Calculated properties

Within HSE06 ΔSCF on r2SCAN geometries, the Al_{B}–C_{B} complex in h-BN (at the measured lattice, charge -1, atom: Al with 3 N at 1.81 to 1.87 Å and 1 B at 2.18 Å, part of the defect) (remark: such values missed their lab check, which had only other elements) is found to have a core-level Al 2p binding-energy shift (relative to Al on B's site at charge 0) of -2.12 eV.
A surface O atom (bonded to 2 Hf, and to Ti of the adsorbate; 0.2 Å below the adsorbate-free surface's top heavy atom) beside intact adsorbed TiCl4 on fluorinated (001)-oriented m-HfO2 slab with 7.6 bridge-bonded F atoms per nm² (coverage 0.95 per nm²) was studied in PBEsol ΔSCF on r2SCAN+rVV10 geometries (remark: its lab check passed, but had no case like this; one of several forms of this termination; the surface is metastable, as it has a lower form), where its core-level O 1s binding energy (from the vacuum level of the adsorbate-free surface, calibrated to one measured line) equals 536.68 eV and its core-level O 1s binding-energy shift (relative to the substrate's own line) equals 0.17 eV.
Within PBEsol at r2SCAN's lattice, the C_{O}–C_{O} complex in ordered Hf0.5Zr0.5O2 (Pc) (polar orthorhombic phase, Hf and Zr in alternate (001) planes, charge +4, at a 4-fold site of O, C1 symmetry, local vibrational mode: the 2nd highest of 4) (remark: its lab check passed, but had no case like this; the structure may be metastable in r2SCAN) is found to have a harmonic wavenumber of 1098 cm-1.
an N vacancy near the interface of SiO2 on Si3N4 (model 2) (2.2 Å into the amorphous Si3N4 from interface 2, at a site bonded to 3 Si) was studied in DFT (r2SCAN) (remark: one site in one model; the same calculation in HSE06 missed its lab check), where its effective correlation energy U (charge 0) equals -0.29 eV and its effective correlation energy U (charge -1) equals 1.73 eV.